Simulation summary

When NbW2S4Se2 (Cm) is calculated with PBE+D3(BJ), the atomic volume is 18.4 Å^3/atom.
We ran PBEsol on Ba3BiN (Pm-3m, No. 221) and found that its atomic volume is 33.5 Å^3/atom.